Simulation summary

| crystal | system | functional | remark | result |
|---|---|---|---|---|
| α-cristobalite SiO2(101) with 4.9 single silanols per nm² | band of the O-H stretch of weakly hydrogen-bonded OH bonded to Si (the 3rd highest in wavenumber of 3 such; one mode per cell) at the reacting site after the step Hf-O-H* + ZrCl4 → Hf-O-ZrCl3* + HCl (earlier: HfCl4 binds at O-H and loses Cl as HCl, then H2O replaces the grafted group's Cl with OH, releasing HCl (three times)), 1.6 nm² cell | r2SCAN+rVV10 | the product may have lower forms | d$_{avg}$ of the bonds involved in the stretching mode 0.971 Å; interatomic force constant along the bond axis, from the Cartesian Hessian 45.1 eV/Å²; H-bond contact distance between H and Cl 2.37 Å |
| β-Si3N4(0001) with 6.0 NH2 and 6.0 NH per nm² | band of the Si-N stretch of NH bonded to Hf and Si (mixed with the twist of NH2 bonded to Hf and Si; one mode per cell) at the reacting site after the step N-H* + N-Hf(NH2)3* → (N)2Hf(NH2)2* + NH3 (earlier: HfCl4 binds at N-H and loses Cl as HCl, then NH3 replaces the grafted group's Cl with NH2, releasing HCl (three times)), 1.5 nm² cell | PBEsol | the product may have lower forms | d$_{avg}$ of the bonds involved in the stretching mode 1.734 Å |